Calculated properties

## Ga-Zn-O in the amorphous phase (Ga:Zn at. ratio 5:1), O atom (bonded to 2 Ga and 1 Zn; 2.55 Å from the defect) at an O vacancy (charge 0; the missing O was bonded to 2 Ga and 1 Zn; nearest metals Ga at 1.2 Å, Ga at 1.6 Å, Zn at 2.5 Å, Ga at 3.1 Å and Ga at 3.3 Å)
r2SCAN results
remark: such values missed their lab check; a learned potential made the glass
oxygen-17 quadrupolar coupling C_Q: 4.94 MHz
quadrupolar asymmetry parameter η_Q: 0.35